## S3Te2 (space group P1, No. 1)
r2SCAN+rVV10 results
formation energy: 0.02 eV/atom

## VWNi2 (space group I-4m2)
DFT-r2SCAN results
magnetic moment: 0.70 μB/atom

## CoMnN2 (space group I-42d, No. 122)
DFT-r2SCAN results
shear modulus: 59 GPa
Young's modulus: 157 GPa

## SrTiTeO5 (space group C2/c)
DFT-r2SCAN results
computed least direct gap: 1.32 eV

## fergusonite lanthanum niobate
DFT-r2SCAN results
magnetic moment: 0.00 μB/atom

## ordered Rb0.5Li0.5Cl (space group C2/c, No. 15)
PBE0 results
volume: 28.3 Å³/atom

## CrO7SiTe (space group P21/c, No. 14)
r2SCAN+rVV10 results
formation energy: -1.93 eV/atom

## Ba2S5W (space group Pnma, No. 62)
DFT-r2SCAN results
magnetic moment: 0.00 μB/atom

## VO2(B) (space group C2/m), (100) surface
DFT-r2SCAN results
surface energy: 0.82 J/m2

## GaAl3O6 (space group R32)
DFT-r2SCAN results
volume: 8.8 Å³/atom

## Li5AsO (space group Pnma)
DFT-r2SCAN results
magnetic moment: 0.00 μB/atom

## WFe2Zn (space group Fm-3m)
DFT-r2SCAN results
magnetic moment: 0.00 μB/atom

## O7Se2Zn2 (space group P1, No. 1)
DFT-r2SCAN results
shear modulus: 18 GPa
Young's modulus: 47 GPa

## CrCs4FK4N9O5 (space group P1, No. 1), (101) facet, nonmagnetic calculation
r2SCAN+rVV10 results
remark: perhaps lowered by a distortion
surface energy: 0.33 J/m2

## C3Mo2Re (space group P-62m, No. 189)
DFT-r2SCAN results
formation energy: -0.11 eV/atom

## La12Ni6Sn (space group Im-3)
DFT-r2SCAN results
density: 6.63 g/cm³
cohesive energy: 4.44 eV/atom
states at Fermi level: 1.092 per eV per atom